Computed values

| compound | space group | case | functional | remark | highest phonon wavenumber at q = 0 (without LO–TO splitting) [cm-1] |
|---|---|---|---|---|---|
| CdAs2 | I4122 | +1% biaxial strain in the (001) plane | PW91 | without LO-TO splitting | 251 |
| Ni1 P1 S3 | - | nanosheet | optB88-vdW | doubtful; without LO-TO splitting | 512 |
| CaSrO4 | I422 | - | CHGNet 0.3.0 (machine-learned potential) | without LO-TO splitting | 810 |
| Be1 Pb1 S2 | P4/mmm, no. 123 | - | PET-OMat-S (machine-learned potential) | without LO-TO splitting | 262 |
| Cd2 S3 Se3 Sn4 | P2/m, no. 10 | - | MACE-MPA-0 (machine-learned potential) | without LO-TO splitting | 193 |
| NbSe2 | - | sheet, -2.4% biaxial strain in its plane | GFN1-xTB (tight binding) | without LO-TO splitting | 281 |
| B1 Ga1 N4 Y2 | Cm, no. 8 | - | PET-OMat-S (machine-learned potential) | without LO-TO splitting | 1631 |
| YPtBi | F-43m | +1.6% uniaxial strain along [001], other dimensions held | DFT-LDA | without LO-TO splitting | 167 |
| Hf1 O8 Ti3 | Cmmm, no. 65 | +1% biaxial strain in the (001) plane, other dimensions held | GGA-PBEsol | without LO-TO splitting | 773 |
| Pb2 S1 Se1 | R-3m, no. 166 | +3% biaxial strain in the (11-20) plane, other dimensions held | GGA-PBE | without LO-TO splitting | 170 |
| C2 Ge1 Pb1 | P-4m2, no. 115 | +2% uniaxial strain along [110], other dimensions held | PET-OMat-S (machine-learned potential) | without LO-TO splitting | 598 |
| cubic perovskite CsCdF3 | Pm-3m | +1% uniaxial strain along [110] | PET-MAD-S 1.6+D3(BJ) (machine-learned potential) | without LO-TO splitting | 394 |